| formula | space group | functional | long-wavelength limit of the optical refractive index n_∞ | optical permittivity ε_opt | refractive index at 589 nm | long-wavelength Δn | refractive-index anisotropy at 589 nm | constringence |
|---|---|---|---|---|---|---|---|---|
| Li3AuO3 | P42/mnm, no. 136 | r2SCAN shifted to the HSE06 gap | 2.05 | 4.20 | 2.13 | 0.405 | 0.467 | 18 |